Q: What does DD-PBE0 on HSE06 geometries give for B on Si's site next to a vacancy of N in Si2N2O (space group Cmc21) (charge -1, spin 1/2, about C1 symmetry, nucleus: Si with 1 O at 1.68 Å, 2 N at 1.81 to 1.83 Å and 1 Si at 2.48 Å, 2.92 Å from the atom with the most spin) (remark: this charge is never the stable one)?
A: The N↑ − N↓ in the atom's Voronoi cell is 0.239 electrons.

Task: estimate the r²SCAN ΔSCF result for an O atom (neighbours Ga at 1.82 Å (which has 4 O), Zn at 1.95 Å (4 O), In at 2.09 Å (3 O); 2.6 Å from the defect) at an O vacancy (charge 0; the missing O was bonded to 1 In and 3 Zn; nearest metals In at 1.4 Å, Zn at 1.7 Å, Zn at 2.1 Å, Zn at 2.4 Å and Ga at 3.7 Å) in a-InGaZnO$_{4}$ obtained at a quenching rate of 270 K ps⁻¹ (remark: not checked against measurements; a learned potential made the glass).
Answer: O 1s core-level binding energy shift relative to the O average in the defect-free film 0.34 eV